r2SCAN+rVV10 predicts that orthorhombic TmYAg2Te4 (Cmm2) has an average volume per atom of 28.8 Å³/atom.
r²SCAN predicts that Y2Co2Zn (Immm) has an average volume per atom of 18.6 Å³/atom.
r²SCAN gives tetragonal Cu15Al4Si (P4/mmm) an average volume per atom of 12.0 Å³/atom.
r2SCAN+rVV10 predicts that V2MoTe5Se (Cm) has an average volume per atom of 25.1 Å³/atom.